K$_{2}$N$_{2}$Cl in C2/m, monoclinic, uniaxially strained by +0.75% along [100] by PET-OMAD-S (machine-learned potential) -> energy relative to the unstrained cell 0.080 meV/atom, uniaxial stress, positive in tension 0.147 GPa
geikielite (MgTiO3) in R-3, -4.5% uniaxial strain along [0001] by PBEsol -> energy relative to the unstrained cell 15.54 meV/atom, uniaxial stress, positive in tension -10.69 GPa
KCO$_{2}$H in Cmcm, orthorhombic, biaxially strained by -1% in the (100) plane by optPBE-vdW -> energy relative to the unstrained cell 0.518 meV/atom, mean in-plane stress, positive in tension -0.347 GPa
wurtzite InAs, uniaxially strained by +2% along [0001] by r²SCAN -> energy relative to the unstrained cell 3.499 meV/atom, uniaxial stress, positive in tension 1.966 GPa
Pb$_{2}$Cd$_{2}$SnS$_{5}$ in I4mm, tetragonal, biaxially strained by +1% in the (110) plane by PET-OMAD-S (machine-learned potential) -> energy relative to the unstrained cell 1.799 meV/atom, mean in-plane stress, positive in tension 1.224 GPa
87R-SiC in R3m, rhombohedral, biaxially strained by +1.6% in the (0001) plane by PBEsol -> energy relative to the unstrained cell 9.503 meV/atom, mean in-plane stress, positive in tension 8.928 GPa
Co3CuAl3 in R3m, +1.5% uniaxial strain along [0001] by r²SCAN (remark: doubtful) -> energy relative to the unstrained cell 2.308 meV/atom, uniaxial stress, positive in tension 3.834 GPa
In$_{5}$Br$_{4}$I in C2/m, monoclinic, strained +2.4% in shear between [001] and [010] by WC -> energy relative to the unstrained cell 0.966 meV/atom, shear stress 0.366 GPa
TiSn$_{3}$S$_{8}$ in R-3m, rhombohedral, +2% (11-20) biaxial strain, out-of-plane dimension fixed by MACE-MPA-0 (machine-learned potential) -> energy relative to the unstrained cell 5.905 meV/atom, mean in-plane stress, positive in tension 1.893 GPa
TaNbW$_{6}$ in P4/mmm, tetragonal, +3% (001) biaxial strain, out-of-plane dimension fixed by PET-MAD-S 1.6 (machine-learned potential) -> energy relative to the unstrained cell 41.99 meV/atom, mean in-plane stress, positive in tension 12.95 GPa
cubic SrSnO$_{3}$, biaxially strained by -1.5% in the (111) plane by AM05 -> energy relative to the unstrained cell 5.939 meV/atom, mean in-plane stress, positive in tension -4.524 GPa
SrBiFeNbO$_{6}$ in R3, rhombohedral, biaxially strained by -1.5% in the (0001) plane by SevenNet-l3i5 (machine-learned potential) -> energy relative to the unstrained cell 4.028 meV/atom, mean in-plane stress, positive in tension -3.116 GPa